DFT results

With mTASK, we obtain for Pb substituting for Al in Ca3Al3Si2NbO14 (space group P321) (1 in 6) a total magnetic moment per cell of 1 Bohr magnetons and a max. atomic spin moment m_s of 0.285 Bohr magnetons.
Calculations on a neutral vacant H site (site 1 of 2) in monoclinic GeSH2 (space group Cm, no. 8) (36 atoms/cell) with r²SCAN+rVV10 yield a total magnetic moment per cell of 1 Bohr magnetons and a max. atomic spin moment m_s of 0.242 Bohr magnetons.
With PBE0-1/3, we obtain for a neutral vacant Au site in tetragonal KAuSe2 (space group P4/mbm, no. 127) (32 atoms/cell) (remark: doubtful) a total magnetic moment per cell of 0.000 Bohr magnetons and a max. atomic spin moment m_s of 0.000 Bohr magnetons.
Calculations on an Ag atom occupying a Ca lattice site in rhombohedral CaMnC2O6 (space group R-3, no. 148) (sublattice concentration 1/4) with mBEEF yield a total magnetic moment per cell of 19 Bohr magnetons and a max. atomic spin moment m_s of 4.580 Bohr magnetons.
With DFT (PBEsol), we obtain for an As atom occupying a Si lattice site in tetragonal FeSi2 (space group P4/mmm, no. 123) (sublattice concentration 1/16) (remark: doubtful) a total magnetic moment per cell of 0.742 Bohr magnetons.
With DFT (PBEsol), we obtain for a neutral O interstitial in cubic MnCr2Se4 (space group Fd-3m, no. 227) (28 atoms/cell) a total magnetic moment per cell of 44 Bohr magnetons and a max. atomic spin moment m_s of 3.950 Bohr magnetons.
Calculations on a neutral vacant Sb site (site 5 of 5) in trigonal In2Ga4PSb5 (space group P3m1, no. 156) (48 atoms/cell) with DFT (r2SCAN) (remark: doubtful: the moment doesn't fit the electron count, so bands are partly filled on this k-mesh) yield a total magnetic moment per cell of 0.556 Bohr magnetons and a max. atomic spin moment m_s of 0.062 Bohr magnetons.
With DFT (PBEsol), we obtain for a Ge atom occupying an Al lattice site (4-fold site) in monoclinic Al4TiO8 (space group C2/m, no. 12) (sublattice concentration 1/12) a total magnetic moment per cell of 1 Bohr magnetons and a max. atomic spin moment m_s of 0.316 Bohr magnetons.